Crystal & Space group & Case & Method & Result \\
\hline
In2GaAsSb2 & Imm2 & (010) surface plane, 6.7 Å thick & RPBE & conduction band minimum below the vacuum level 4.21 eV \\
Sn3S4TeSe & P3m1 & - & PBE+D3(BJ) & ρ 5.265 g/cm3; nearest-neighbor distance averaged over all atoms 2.650 Å; lattice parameter along the a axis 3.747 Å; c-axis lattice parameter 17.92 Å; average distance between Se and its 3 nearest neighbours 2.699 Å; average distance between Te and its 3 nearest neighbours 2.906 Å \\